Computed values

ordered Sc₀.₁₂₅Al₀.₈₇₅N [Cm], +4.5% shear strain between [100] and [001]
functional: PBEsol
mean nearest-neighbor separation: 1.896 angstrom
shortest Sc–neighbor distance in the first coordination shell: 2.038 angstrom
maximum distance from Sc to its first-shell neighbors: 2.064 angstrom

Zr3GeO8 [Amm2]
functional: r²SCAN
remark: doubtful
hole effective mass m_h* harmonically averaged over directions: 1.843 m_e

PbSn₃Ge₄Si₄ [Cm], +1% uniaxial strain along [010], other dimensions held
functional: r²SCAN
mean nearest-neighbor separation: 2.479 angstrom
shortest Ge–neighbor distance in the first coordination shell: 2.389 angstrom
maximum distance from Ge to its first-shell neighbors: 2.666 angstrom

InPO₃ [R3m], +1.5% uniaxial strain along [11-20]
functional: HSE06@PBE
calculated minimum vertical band gap: 2.067 eV

GeBi₂Te₄, 2D form
functional: PET-OMAD-S (machine-learned potential)
heat of formation: -0.2 eV per atom

KBr, sheet
functional: PBE
remark: without LO-TO splitting
maximum zone-center phonon frequency (no LO-TO splitting): 124 1/cm

MgKSb [P4/nmm], -2% biaxial strain in the (001) plane
functional: HSE06@PBE
calculated E_g: 1.8 eV

NaFeNb2O6 [P4/mmm]
functional: LAK
magnetic moment: 0.3 μB/atom

Ta₄C₃Si [P6₃/mmc]
functional: PET-MAD-S 1.6 (machine-learned potential)
mean atomic volume: 12 Å³ per atom

Ta3CN2 [Pmm2]
functional: PBEsol
density of states within about 0.4 eV of the Fermi energy: 0.233 states/eV per atom

Ni₂MnScP₂ [Pmn2₁], +3% biaxial strain in the (001) plane
functional: SevenNet-0 (machine-learned potential)
E_strained − E_unstrained: 11.45 meV atom⁻¹
mean biaxial stress (tension positive): 4.577 GPa

ordered Ta₀.₅Nb₀.₅P [Pmm2], +1.6% uniaxial strain along [010], other dimensions held
functional: PBEsol
remark: doubtful
avg. Fermi velocity v_F: 3.290 10⁵ m/s